compound  space group  functional  result
Sn2SeS  C2/m, monoclinic  r²SCAN+SOC  calculated VBM–CBM gap 0.2 eV
AsSeBr  P21/m, monoclinic  HSE06+D3  lowest q = 0 optical phonon frequency ν_opt (minus sign if imaginary) -26.46 1/cm